Formula & Space group & Case & Method & Remark & Result & expt. \\
\hline
intermetallic Ba2AgAl & R3m, No. 160 & - & PET-OMat-S (machine-learned potential) & - & C44 8.49 GPa; ν (Hill average) 0.344; polycrystalline P-wave velocity 2.885 km s⁻¹; transverse elastic wave velocity in the polycrystal 1.408 km s⁻¹; elastic-constant Debye temperature TD 134.5 K & - \\
La3Mn2N3P2 & I4/mmm & - & MACE-MPA-0 (machine-learned potential) & - & C44 75.34 GPa; ν (Hill average) 0.283; polycrystalline P-wave velocity 6.128 km s⁻¹; transverse elastic wave velocity in the polycrystal 3.372 km s⁻¹; elastic-constant Debye temperature TD 449.1 K & - \\
copper zinc gallium telluride Cu2ZnGaTe4 & I-4, No. 82 & - & SevenNet-l3i5 (machine-learned potential) & - & C44 25.50 GPa; ν (Hill average) 0.333; polycrystalline P-wave velocity 3.427 km s⁻¹; transverse elastic wave velocity in the polycrystal 1.716 km s⁻¹; elastic-constant Debye temperature TD 188.9 K & - \\
manganese zinc nitride Mn2Zn2N & P4/mmm, No. 123 & - & MACE-MPA-0 (machine-learned potential) & - & C44 52.02 GPa; ν (Hill average) 0.312; polycrystalline P-wave velocity 4.533 km s⁻¹; transverse elastic wave velocity in the polycrystal 2.369 km s⁻¹; elastic-constant Debye temperature TD 338.2 K & - \\
SnCdTeSe & P4/mmm & - & PET-OMat-S (machine-learned potential) & - & C44 15.85 GPa; ν (Hill average) 0.284; polycrystalline P-wave velocity 3.407 km s⁻¹; transverse elastic wave velocity in the polycrystal 1.871 km s⁻¹; elastic-constant Debye temperature TD 203.5 K & - \\
HfRhPtZn & I-4m2 & - & PET-OMat-S (machine-learned potential) & - & C44 83.74 GPa; ν (Hill average) 0.337; polycrystalline P-wave velocity 4.385 km s⁻¹; transverse elastic wave velocity in the polycrystal 2.176 km s⁻¹; elastic-constant Debye temperature TD 289.3 K & - \\
LaZnGe & P63/mmc & - & SevenNet-l3i5 (machine-learned potential) & - & C44 27.43 GPa; ν (Hill average) 0.315; polycrystalline P-wave velocity 4.039 km s⁻¹; transverse elastic wave velocity in the polycrystal 2.099 km s⁻¹; elastic-constant Debye temperature TD 244.3 K & - \\
hafnium zirconium cobalt silicide HfZrCoSi2 & I-4m2, No. 119 & - & MACE-MPA-0 (machine-learned potential) & - & C44 65.32 GPa; ν (Hill average) 0.322; polycrystalline P-wave velocity 5.595 km s⁻¹; transverse elastic wave velocity in the polycrystal 2.867 km s⁻¹; elastic-constant Debye temperature TD 377.2 K & - \\
intermetallic Mn2InGa & P4/mmm, No. 123 & - & SevenNet-l3i5 (machine-learned potential) & - & C44 29.34 GPa; ν (Hill average) 0.300; polycrystalline P-wave velocity 3.683 km s⁻¹; transverse elastic wave velocity in the polycrystal 1.968 km s⁻¹; elastic-constant Debye temperature TD 262.8 K & - \\
potassium platinum copper oxide K5PtCuO2 & P4/mmm, No. 123 & - & r2SCAN meta-GGA & - & C44 8.49 GPa; ν (Hill average) 0.270; polycrystalline P-wave velocity 3.637 km s⁻¹; transverse elastic wave velocity in the polycrystal 2.042 km s⁻¹; elastic-constant Debye temperature TD 220.9 K & - \\
intermetallic FePt5 & P4/mmm, No. 123 & - & MACE-MPA-0 (machine-learned potential) & - & C44 76.43 GPa; ν (Hill average) 0.371; polycrystalline P-wave velocity 4.255 km s⁻¹; transverse elastic wave velocity in the polycrystal 1.924 km s⁻¹; elastic-constant Debye temperature TD 260.8 K & - \\
TiAu5As & P4/mmm & - & PET-OMat-S (machine-learned potential) & - & C44 24.03 GPa; ν (Hill average) 0.410; polycrystalline P-wave velocity 3.122 km s⁻¹; transverse elastic wave velocity in the polycrystal 1.218 km s⁻¹; elastic-constant Debye temperature TD 153.8 K & - \\
Sr3N2 (strontium nitride) & R-3c, No. 167 & - & PET-MAD-S 1.6 (machine-learned potential) & - & C44 26.14 GPa; ν (Hill average) 0.301; polycrystalline P-wave velocity 4.549 km s⁻¹; transverse elastic wave velocity in the polycrystal 2.429 km s⁻¹; elastic-constant Debye temperature TD 285.9 K & - \\
intermetallic NiCo3 & P4/nmm, No. 129 & - & EAM (force field) & - & C44 105.1 GPa; ν (Hill average) 0.333; polycrystalline P-wave velocity 5.510 km s⁻¹; transverse elastic wave velocity in the polycrystal 2.757 km s⁻¹; elastic-constant Debye temperature TD 412.9 K & - \\
AuCN (gold(I) cyanide) & R3m, No. 160 & - & rev-vdW-DF2 & - & C44 -1.31 GPa & - \\
MoPd7 & I4/mmm & - & MEAM (force field) & - & C44 82.20 GPa; ν (Hill average) 0.378; polycrystalline P-wave velocity 4.888 km s⁻¹; transverse elastic wave velocity in the polycrystal 2.168 km s⁻¹; elastic-constant Debye temperature TD 296.9 K & - \\
intermetallic FeIrPt6 & I4/mmm, No. 139 & - & PET-OMat-S (machine-learned potential) & - & C44 91.04 GPa; ν (Hill average) 0.292; polycrystalline P-wave velocity 3.773 km s⁻¹; transverse elastic wave velocity in the polycrystal 2.045 km s⁻¹; elastic-constant Debye temperature TD 275.0 K & - \\
CdHg5SSe5 & P3m1, No. 156 & - & Stillinger-Weber (force field) & - & C44 19.22 GPa; ν (Hill average) 0.323; polycrystalline P-wave velocity 3.258 km s⁻¹; transverse elastic wave velocity in the polycrystal 1.667 km s⁻¹; elastic-constant Debye temperature TD 184.1 K & - \\
TaRhNi2 & P4/mmm & - & PET-OMat-S (machine-learned potential) & - & C44 130.2 GPa; ν (Hill average) 0.306; polycrystalline P-wave velocity 5.319 km s⁻¹; transverse elastic wave velocity in the polycrystal 2.809 km s⁻¹; elastic-constant Debye temperature TD 395.6 K & - \\
MgZn3SSe3 & P3m1, No. 156 & - & PET-OMat-S (machine-learned potential) & - & C44 19.16 GPa; ν (Hill average) 0.313; polycrystalline P-wave velocity 4.458 km s⁻¹; transverse elastic wave velocity in the polycrystal 2.328 km s⁻¹; elastic-constant Debye temperature TD 270.5 K & - \\
intermetallic Ni2AgCu3 & P4/mmm, No. 123 & - & EAM (force field) & doubtful: it relaxed to a cell whose proportions differ from the given one's by over 8% & C44 57.75 GPa; ν (Hill average) 0.346; polycrystalline P-wave velocity 4.274 km s⁻¹; transverse elastic wave velocity in the polycrystal 2.072 km s⁻¹; elastic-constant Debye temperature TD 297.3 K & - \\
intermetallic Ba2Mg4PbSn3 & P-4m2, No. 115 & - & PET-OMat-S (machine-learned potential) & - & C44 14.90 GPa; ν (Hill average) 0.279; polycrystalline P-wave velocity 3.403 km s⁻¹; transverse elastic wave velocity in the polycrystal 1.885 km s⁻¹; elastic-constant Debye temperature TD 200.8 K & - \\
AuInGeS4 & I-4, No. 82 & - & PET-OMAD-S+D3(BJ) (machine-learned potential) & - & C44 14.46 GPa; ν (Hill average) 0.352; polycrystalline P-wave velocity 3.320 km s⁻¹; transverse elastic wave velocity in the polycrystal 1.586 km s⁻¹; elastic-constant Debye temperature TD 188.9 K & - \\
Ta2V2Cr7FeMo4 & I-42m & - & SevenNet-l3i5 (machine-learned potential) & - & C44 56.67 GPa; ν (Hill average) 0.406; polycrystalline P-wave velocity 5.794 km s⁻¹; transverse elastic wave velocity in the polycrystal 2.300 km s⁻¹; elastic-constant Debye temperature TD 324.2 K & - \\
Bi3O4Cl & P4/mmm, No. 123 & - & MACE-MPA-0 (machine-learned potential) & - & C44 7.04 GPa; ν (Hill average) 0.352; polycrystalline P-wave velocity 3.385 km s⁻¹; transverse elastic wave velocity in the polycrystal 1.619 km s⁻¹; elastic-constant Debye temperature TD 206.2 K & - \\
PbMg2As2O8 & R-3, No. 148 & - & SevenNet-0 (machine-learned potential) & - & C44 30.10 GPa; ν (Hill average) 0.261; polycrystalline P-wave velocity 4.470 km s⁻¹; transverse elastic wave velocity in the polycrystal 2.541 km s⁻¹; elastic-constant Debye temperature TD 357.6 K & - \\
LaN & Fm-3m & on the lattice of ThN & DFT (PBEsol) & - & C44 63.42 GPa; ν (Hill average) 0.307; polycrystalline P-wave velocity 5.904 km s⁻¹; transverse elastic wave velocity in the polycrystal 3.115 km s⁻¹; elastic-constant Debye temperature TD 404.6 K & unstrained LaN (B1, Fm-3m): Debye temperature = 300 K (calorimetric, computed per mole of metal atoms only, low-temperature specific heat) \\
cubic Laves phase PuPt2 & - & - & DFT (PBEsol) & - & C44 98.64 GPa; largest local spin magnetic moment μ_spin 4.958 μB; ν (Hill average) 0.298; polycrystalline P-wave velocity 3.975 km s⁻¹; transverse elastic wave velocity in the polycrystal 2.130 km s⁻¹; elastic-constant Debye temperature TD 268.8 K & - \\
CsNa2P & R-3m & on the lattice of CsNa2As & PET-OMat-S (machine-learned potential) & - & C44 3.33 GPa; ν (Hill average) 0.220; polycrystalline P-wave velocity 2.774 km s⁻¹; transverse elastic wave velocity in the polycrystal 1.662 km s⁻¹; elastic-constant Debye temperature TD 165.8 K & - \\
Ga2AlAs2Sb & P3m1, No. 156 & - & DFT (PBEsol) & - & C44 28.31 GPa; ν (Hill average) 0.262; Vickers hardness predicted by an empirical model 5.289 GPa; polycrystalline P-wave velocity 4.709 km s⁻¹; transverse elastic wave velocity in the polycrystal 2.675 km s⁻¹; elastic-constant Debye temperature TD 303.8 K & - \\
Hf2Re3Fe & R-3m & - & MACE-MPA-0 (machine-learned potential) & - & C44 70.39 GPa; ν (Hill average) 0.340; polycrystalline P-wave velocity 4.638 km s⁻¹; transverse elastic wave velocity in the polycrystal 2.286 km s⁻¹; elastic-constant Debye temperature TD 299.2 K & - \\
CdHg5S2Te4 & P3m1, No. 156 & - & r2SCAN meta-GGA & - & C44 11.79 GPa; ν (Hill average) 0.359; polycrystalline P-wave velocity 2.912 km s⁻¹; transverse elastic wave velocity in the polycrystal 1.365 km s⁻¹; elastic-constant Debye temperature TD 143.7 K & - \\